Zr2InAl in I4/mmm, (100) surface, 4.3 Å film | r²SCAN | electronic density of states near the Fermi level (within about 0.2 eV): 1.801 states/eV per atom
Ga7AlP6As2 in Cmm2, Si at the As position, site fraction 1/4 | HSE (remark: doubtful) | M_tot per cell: 1 μB
Pt3TeS4Se, neutral Te antisite on the Se site in a sheet, 36-atom host supercell | TASK (remark: doubtful) | ionization potential (IP): 5.40 eV
PdAuAl4(101) surface in P4/mmm, 6.9 Å thick film | optB88-vdW | E_vac − E_F: 4.47 eV
TaW4N5 in P-6m2, neutral missing Ta atom, 40-atom host supercell | HSEsol | electronic density of states near the Fermi level (within about 0.4 eV): 0.344 states/eV per atom
wolframite-type indium tantalate, P at the O position (next to 1 In and 2 Ta), 6.25% P-doped | r²SCAN | lattice constant a: 4.879 Å | b-axis lattice constant: 5.937 Å | lattice parameter c: 5.286 Å | doped-site bond distance d_avg, averaged over the 3 nearest neighbours: 2.435 Å | per-atom volume change ΔV/V_0: 5.306 %
Cs2InCl5 in P4/mmm | DD-r2SCANH | calculated widest gap in the density of states around E_F: 6.485 eV | calculated energy gap between occupied and unoccupied states: 6.485 eV
CaCo3B2 in P6/mmm, La at the Ca position, site fraction 1/6 | r²SCAN | energy of substitution: -0.09 eV
BeZnTe2 in P-4m2, neutral Ar interstitial, 32-atom cell | HSE | maximum host-atom displacement: 0.197 Å
Ni6AlTe2 in Cm, neutral Al interstitial, vs. pure elements, 36 atoms/cell | r2SCAN+SOC (remark: doubtful: it includes the strain energy of another functional's geometry) | defect formation energy: 0.38 eV
PtPd3Al3Ge in R3, Li substituting for Pd, 1 in 12 | GGA-PBEsol | energy of substitution: 1.18 eV
Hf4Zr3Ti in Pmn21, Nb substituting for Zr (site 1 of 2), 1 in 12 | r2SCAN-L (remark: doubtful: it includes the strain energy of another functional's geometry) | energy of substitution: 0.51 eV